| Formula | Space group | Case | Theory | Remark | Result |
|---|---|---|---|---|---|
| BiOPSr4 | I4mm, No. 107 | - | r2SCAN+D3(BJ)-ATM | - | static k value 21.1 |
| MgPt2Y | Fm-3m, No. 225 | - | SCAN | - | mean density of states in a window of roughly ±0.2 eV centred on EF 0.463 states/eV per atom; ⟨vF⟩ 8.310 10⁵ m/s |
| CsIrTe2 | P63/mmc, No. 194 | - | SOGGA11 | - | harmonic average of the effective mass of holes over crystal directions 0.820 m_0; Hill-averaged shear modulus GH 21.32 GPa; Young's modulus (Voigt–Reuss–Hill average) 53.35 GPa; C11 97.75 GPa; C12 31.07 GPa |
| fluorine | R-3m, No. 166 | pressure: 1 GPa | LC-ωPBE | doubtful: the result may owe much to the strain of another method's geometry | computed bandgap energy 11.92 eV |
| GeSi6Sn | Cm, No. 8 | - | MACE-MPA-0 (machine-learned potential) | - | lowest optical-branch frequency at the BZ center (negative for an imaginary mode) 85.71 cm^-1 |
| AuBaLaS3 | Cmcm, No. 63 | - | LDA | doubtful: it includes the strain energy of another functional's geometry | formation energy per atom -1.76 eV per atom |
| Ag3AlGa2O6 | C2/m, No. 12 | uniaxial [001] strain of +2% | HSE06 | - | computed bandgap energy 2.29 eV |
| CdHg2MgS4 | I-42m, No. 121 | - | r2SCAN | without LO-TO splitting | highest optical phonon frequency at Γ 334 cm^-1 |